{"formula": "TlHoTe4", "sg": "No. 125", "xc": "DFT (r2SCAN)", "shear modulus of elasticity [GPa]": 19, "Young's modulus E [GPa]": 47}
{"formula": "MnIrO4", "sg": "No. 109", "case": "temperature: 300, mass of: Ir, mass: 55.0", "xc": "Boltzmann equation in r2SCAN, with Ir's mass set to 55", "r²SCAN BTE mode-averaged phonon linewidth normalized by frequency at 300 K with mass substitution on one element [%]": 0.55, "coherence fraction κ_C/(κ_P + κ_C) at 300 K from r2SCAN BTE calculations with one element's mass modified [%]": 0.89, "Γ_4ph/Γ_total of heat-carrying phonons at 300 K (r2SCAN, BTE, mass of one element changed) [%]": 2.2, "mean free path above which phonons carry half of the heat at 300 K (Boltzmann transport equation, r²SCAN, altered mass for one element) [nm]": 113.8}
{"formula": "(2 1 1) Nb3Al2N surface", "sg": "No. 213", "xc": "DFT (r2SCAN)", "workfunction [eV]": 3.71}
{"formula": "Tl4SiS4", "sg": "No. 9", "xc": "HSEsol", "E_f [eV/atom]": -0.56}
{"formula": "NbVInC", "sg": "No. 164", "case": "wavelength: 633, thickness: 10", "xc": "DFT (PBEsol)", "smallest eigenvalue of the plasma frequency tensor [eV]": 2.24, "ratio of the two largest principal plasma energies (smaller/larger)": 1, "reflectivity at 633 nm [%]": 49, "quasi-static Q_LSPR (−ε_1/ε_2) at 633 nm": 0.00, "lightness index L*": 76, "CIELAB a*": -2}
{"formula": "LiBaCu4V3O13", "sg": "No. 11", "xc": "r2SCAN+U", "shear modulus of elasticity [GPa]": 37, "Young's modulus E [GPa]": 99}
{"formula": "Zn3BeTe4", "sg": "P-43m", "xc": "hybrid DFT (HSE06)", "theoretical VBM–CBM gap [eV]": 2.68}
{"formula": "Mg3MoO6", "sg": "No. 146", "xc": "r2SCAN, of the electrons alone, at long wavelengths", "birefringence": 0.023, "optical index n": 2.062}